Task: estimate the r²SCAN with independent particles and HSE06's gap, at long wavelengths result for Ba2ZrTeO6 [Fm-3m].
Answer: IPA birefringence Δn(0) in the static limit 0.000 and n(0) (IPA) 2.27

Task: estimate the DFT (r2SCAN) result for NaPd3Hg5 [Aem2].
Answer: maximum phonon frequency ω_max at the Gamma point (no NAC) 178 cm⁻¹, lowest optic-mode frequency ω_opt,min 20 cm⁻¹ and frequency ω for in-phase motion of sodium and its periodic copies 146 cm⁻¹